DFT results

| Crystal | Symmetry | Case | Functional | Near-Fermi-level density of states (DOS, window half-width ≈ 0.2 eV) [states/eV per atom] |
|---|---|---|---|---|
| RuRhNi2 | I-4m2 | (100) surface, 5.4 Å film | BLYP | 1.718 |
| Hf2Ni3Cu4 | C2/m | (001) surface, 18.1 Å film | HSE06 | 0.332 |